Calculated properties

Crystal; Space group; System; Method; Remark; Result
zinc-blende ZnS; F-43m, No. 216; Ta_Zn, substituted fraction x = 1/27; DFT (r2SCAN); doubtful: the moment doesn't fit the electron count, so bands are partly filled on this k-mesh; "total spin moment per cell 2.75 μ_B; largest single-site spin moment (m_max) 1.310 μ_B"
Cd4ZnS4Te; Cm; neutral Cd vacancy (site 2 of 4), 30-atom cell, from the pure elements; DFT (LDA); doubtful: it includes the strain energy of another functional's geometry; formation energy E_f 1.77 eV
Cs2TlCl5; I4mm; -; DFT (r2SCAN); -; electron band mass 0.70 mₑ
monoclinic BiKO2; C2/c, No. 15; Si_Bi, substituted fraction x = 1/8; r2SCAN+rVV10; -; ΔE_sub -2.79 eV
CaAu4Ag2; I4/mmm; (101) surface, 12.8 Å film; DFT (r2SCAN); -; "average nearest-neighbor distance 2.811 Å; separation of the film's two opposite outermost atomic planes 11.00 Å; shortest interatomic distance 2.714 Å"
rhombohedral BaGe7P12; R-3, No. 148; As_P (site 1 of 2), substituted fraction x = 1/24; MACE-MPA-0+D3(BJ) (machine-learned potential); -; ΔE_sub 0.09 eV
MnAsSe4; -; Ti substituting for Mn in a sheet, 16.7% Ti; HISS; -; "total spin moment per cell 12.93 μ_B; largest single-site spin moment (m_max) 3.552 μ_B"
orthorhombic ordered In0.875Al0.125As; Pmm2, No. 25; neutral As_In (site 3 of 5), 32-atom supercell, elemental reference states; hybrid DFT (HSE06); doubtful: it includes the strain energy of another functional's geometry; formation energy E_f 2.10 eV